7 atomic planes of B1 TiN(111), Ti-terminated, between CsCl-type IrAl(110) electrodes (layers given from bottom to top, coincidence supercell of 6:10:6 surface cells, strain ≤ 1.3%, close-packed directions rotated by 19° then 19° from one crystal to the next) was studied in r²SCAN (remark: an idealized interface), where its interlayer spacing (between the lower IrAl and the TiN) equals 2.37 Å, its shortest Al-N distance (between the lower IrAl and the TiN) equals 3.56 Å, its shortest Al-Ti distance (between the lower IrAl and the TiN) equals 2.63 Å, its shortest Ir-N distance (between the lower IrAl and the TiN) equals 3.52 Å and its shortest Ir-Ti distance (between the lower IrAl and the TiN) equals 2.48 Å.